Simulation summary

ωB97M-V//ωB97X-D3(BJ) gives the gas-phase ligand exchange Ir(acac)(CO)2 + Si2H6 → IrH(CO)2 + CH3C(O)CHC(CH3)OSiH2SiH3 (acac: acetylacetonate) (remark: not checked against measurements) a relative enthalpy ΔH of the singlet TS in step 2 of 2 at 298 K (separated reactants as zero) of 88.5 kJ/mol.
HSE06 (partly with r2SCAN force constants) + T-matrix and Boltzmann transport predicts that H_N in β-Si₃N₄ (2c (on the threefold axis) N site, charge +2, no free-carrier scattering, 1e20 defects/cm³, averaged over directions) (remark: the same calculation in r2SCAN missed its lab check on dopants that give free carriers; the defect's scattering is probably a little low; this method makes the pure crystal's conductivity far too high; rough, as a distortion around the defect is nearly unstable) has a phonon thermal conductivity kph at room temperature for a Casimir length of 20 nm of 18.4 W/(m·K), a phonon thermal conductivity kph at room temperature for a Casimir length of 100 nm of 35.7 W/(m·K) and a phonon thermal conductivity kph at room temperature for a Casimir length of 1000 nm of 60.2 W/(m·K).
r2SCAN + Kubo-Greenwood on PBEsol geometries gives vacancies created by randomly removing N atoms in cubic TiN (space group Fm3̄m, #225) (12.0 per 100 lattice sites, or 24% of the N sites, atoms at rest, averaged over directions) (remark: not checked against measurements) a residual resistivity ρ0 of 141 μΩ cm and a concentration-normalised residual resistivity of the defects of 12 μΩ cm per % of sites.
LDA on rescaled PBEsol geometries predicts that cubic Al (335) (space group Fm3̄m, #225) (unreconstructed, vicinal to (111)) (remark: not checked against measurements) has an E_vac − EF of 4.30 eV. Experimentally, Al (Fm-3m) has a work function of 4.26 eV.
hybrid DFT (HSE06) gives Ge on Si's site next to N on Si's site in diamond cubic Si (space group Fd-3m) (charge 0, spin 1/2, about C3v symmetry, nucleus: Ge with 3 Si at 2.37 Å, part of the defect and with the most spin) (remark: sensitive to the k-mesh; the isotropic part lacks core polarization) an isotropic ⁷³Ge hyperfine constant of -105 MHz and a b(⁷³Ge) (hyperfine tensor with A∥ = a + 2b) of -25.0 MHz.
RPBE//rev-vdW-DF2 predicts that adsorbed layer of N atoms on Al-terminated Al₃Ti(110) (1.4 nm² cell) (remark: not checked against measurements; lies above a mixture of thinner and denser layers in rev-vdW-DF2) has a mean energy of formation per adsorbate from N₂(g) at 2.1 per nm² of -0.86 eV and a mean energy of formation per adsorbate from N₂(g) at 4.3 per nm² of -0.76 eV.
optB88-vdW//rev-vdW-DF2 predicts that the reaction Ir(CH2CHCHCH2)Cp(g) + 3 CH3OH(g) → Ir(s) + 9/2 C2H2(g) + 3 CO(g) + 7 H2(g) (remark: this method missed its lab check, putting depositions too far uphill) has a reaction energy without zero-point or thermal corrections of 12.98 eV, a ΔG_rxn (200 °C, each gas at 1 bar) of 4.06 eV, a ΔG_rxn (300 °C, each gas at 1 bar) of 2.59 eV and a ΔG_rxn (400 °C, each gas at 1 bar) of 1.10 eV.
ωB97M-V//ωB97X-D3(BJ) gives the gas-phase dissociation Si(OtBu)3⁺ → Si(OtBu)2 + OtBu⁺ (rearranged) (remark: not checked against measurements) an E_diss at 0 K of 3.41 eV.
hybrid DFT (HSE06) predicts that wurtzite AlN alloyed with Ga at 66.7% of the cation sites (stress-free, one quasi-random Ga32Al16N48 cell, single domain) (remark: not checked against measurements) has an elastic tensor component C11 of 379 GPa, an elastic tensor component C12 of 136 GPa, an elastic tensor component C13 of 100 GPa, an elastic tensor component C33 of 403 GPa and an elastic tensor component C44 of 106 GPa.
rev-vdW-DF2 on r2SCAN+rVV10 geometries gives the reaction Si-O + H2 → Si-H + H-O of one molecule with one Si-O bond in phosphosilicate glass with one P to eight Si (modelled as Si32P4O74) (at one 1.63 Å bond picked for a low transition state, with the attacked Si bonded to 4 O, and the leaving O to 2 Si at an angle of 127° to the bond) (remark: barely checked against measurements; the glass is a bond-switching model; probably about 0.2 eV too low, to judge by coupled cluster on molecules) a ΔE‡ (relative to the separated gas molecule and glass) of 1.98 eV and a barrier to reaction from the molecule's energetically most favourable state beside the bond of 2.09 eV.
HISS gives N on O's site in amorphous In-Ga-Zn oxide (In:Ga:Zn = 10:1:1) (remark: a learned potential made the glass; not checked against measurements, and a related check on crystals missed; the sites that gave a value needn't be typical) a standard deviation across sites of the reaction energy ΔE for V_O (q = 0) + ½N₂ → filled vacancy (q = -1) at EF = E_CBM of 0.52 eV and a standard deviation across sites of the reaction energy ΔE for V_O (q = +2) + ½N₂ → filled vacancy (q = -1) at EF = E_CBM of 0.76 eV.
hybrid DFT (HSE06) gives Crᵢ in trigonal LiNbO₃ (remark: a lower state may be missing; the guest may have taken a host atom's site; this method missed its lab check on levels) a zero-phonon transition energy for electron capture by the q = +4 defect of 3.75 eV, a lattice reorganization energy λ (e⁻ capture, initial q = +4) of 1.12 eV, an avg. phonon energy (e⁻ capture at q = +4) of 76 meV, a lower-bound Huang-Rhys factor for capture of an electron by the defect with charge +4 of 14.8, a classical barrier for electron capture by multiphonon emission at a center of charge +4 of 1.53 eV and a PL band maximum ħω_max for radiative capture of a CBM electron in charge state +4 of 2.62 eV.
PBE0-D3(BJ) on r2SCAN+rVV10 geometries gives the reaction Si-C + NH3 → Si-NH2 + H-C of one molecule with one Si-C bond in amorphous SiBCN with 8% H (modelled as Si28B24N54C8H10) (at one 1.77 Å bond picked for a low transition state and for a low product, with the attacked Si bonded to 2 N and 1 C, and the leaving C to 1 B and 2 Si at angles of 110° and 117° to the bond) (remark: barely checked against measurements; the glass is a bond-switching model; this glass's gap and easiest reactions may be those of defects; probably about 0.2 eV too low, to judge by coupled cluster on molecules; the attacked bond doesn't fully break) a ΔE‡ (relative to the separated gas molecule and glass) of -0.50 eV and a barrier to reaction from the molecule's energetically most favourable state beside the bond of 1.43 eV.
RPBE//rev-vdW-DF2 predicts that HCO adsorbed on C49 TiSi₂(021) with Si termination (a < c < b setting) (remark: the same calculation in rev-vdW-DF2 missed its lab check) has a formation energy taking CH₄(g), H₂O(g) and H₂(g) as reference states of 1.89 eV.
rev-vdW-DF2 gives HfI3 (space group P63/mcm) (remark: has imaginary modes) a minimum Hf-Hf distance of 3.228 Å and a minimum Hf-I distance of 2.893 Å.
DFT (r2SCAN) gives the Hᵢ–Sn_Hf complex in monoclinic HfO₂ (space group P2₁/c, #14) (charge -1) a Bader partial charge q on one oxygen atom lying 0.4 Å from the defect center of -1.32 e, a Bader partial charge q on one hafnium atom lying 2.0 Å from the defect center of 2.60 e, a Bader partial charge q on one hafnium atom lying 2.1 Å from the defect center of 2.63 e, a Bader partial charge q on one oxygen atom lying 2.4 Å from the defect center of -1.30 e, an O Bader charge averaged over 2 atoms located 2.5 Å from the center of the defect of -1.34 e and a Bader partial charge q on one oxygen atom lying 2.8 Å from the defect center of -1.35 e.
r2SCAN+rVV10 predicts that the etch step (*Ge)3GeH + H2O(g) + H2O(g) → (*Ge)3Ge(OH) + H2(g) + H2O(g) (H2O replacing H, with a second H2O as the proton's relay) on Ge(111), with one H on each top Ge atom (1.25 nm² cell) has an outward dipole moment of the cell at the TS relative to the unreacted surface of 0.06 e Å, a Hirshfeld charge of the reacting Ge in the TS of 0.16 e and a post-reaction outward dipole of the simulation cell minus that of the pre-reaction surface (any gas-phase product excluded) of -0.05 e Å.
ωB97M-V//ωB97X-D3(BJ) gives the gas-phase reaction HfI4 + SiCl(OSiH3)3 → HfClI3 + SiI(OSiH3)3 (second reactant: a molecular model of a chloride; surface modeled: silica) (remark: not checked against measurements) an enthalpy change of the reaction at 298 K of 4.6 kJ/mol, a Gibbs free energy change for the reaction at 100 °C and 1 bar of 3.5 kJ/mol, a Gibbs free energy change for the reaction at 200 °C and 1 bar of 2.6 kJ/mol, a Gibbs free energy change for the reaction at 300 °C and 1 bar of 1.7 kJ/mol and a Gibbs free energy change for the reaction at 400 °C and 1 bar of 0.7 kJ/mol.
r2SCAN+rVV10 on rescaled r2SCAN geometries gives H trapped at a vacancy in Re (space group P63/mmc) (vacancies in equilibrium, under 1 bar of H2, if no compound forms) (remark: not checked against measurements) a log₁₀ solubility of H (H/host atomic ratio) at 100 °C of -44.3, a log₁₀ solubility of H (H/host atomic ratio) at 400 °C of -26.0 and a log₁₀ solubility of H (H/host atomic ratio) at 800 °C of -17.5.
r2SCAN ΔSCF on r2SCAN+rVV10 geometries predicts that an F atom (bonded to 3 Ru of the surface; one of 2 alike) of the adsorbed product of the step WF5* → WF4* + F* (earlier: WF6 dissociates at its bond to F) on bare Ru(0001) (coverage 0.99 per nm²) (remark: its lab check passed, but had no case like this; the product may have lower forms) has a F 1s binding energy (referenced to the Fermi level, calibrated to one measured line) of 683.12 eV.
ωB97X-D3(BJ) gives gaseous TeCl(SH)⁺ (doublet, cation of: chloro(sulfanyl)tellurium) a harmonic vibrational frequency of mode 1 of 6 (ascending order) of 140 1/cm, a harmonic vibrational frequency of mode 2 of 6 (ascending order) of 217 1/cm, a harmonic vibrational frequency of mode 3 of 6 (ascending order) of 433 1/cm, a harmonic vibrational frequency of mode 4 of 6 (ascending order) of 448 1/cm, a harmonic vibrational frequency of mode 5 of 6 (ascending order) of 819 1/cm and a harmonic vibrational frequency of mode 6 of 6 (ascending order) of 2698 1/cm.
r2SCAN ΔSCF gives the C_O–C_O complex in monoclinic ZrO₂ (charge -2, on the O site with 4 Zr at 2.15 to 2.27 Å and the O site with 3 Zr at 2.05 to 2.16 Å, atom: C with 1 C at 1.52 Å and 4 Zr at 2.13 to 2.29 Å, part of the defect) (remark: such values missed their lab check) an initial-state contribution to the C 1s core-level shift relative to interstitial C in charge state +4 of -9.03 eV.
optB88-vdW//rev-vdW-DF2 predicts that atomic phosphorus overlayer on the copper (111) surface (0.9 nm² cell) has an average formation energy per adsorbate with respect to PH₃ and H₂ gases, 15.5 adsorbates/nm² of -0.43 eV.
r2SCAN+rVV10 predicts that a free-standing (100) film of 6 cation layers cut from body-centred tetragonal (P42/mnm) GaN (indexed on a 5.5 × 5.5 × 3.2 Å cell, bare) (remark: the same calculation in HSE06 missed its lab check; the k-mesh can miss a band edge) has an ionization energy (IE) from the bulk VBM to the mean vacuum level of the two faces of 5.94 eV.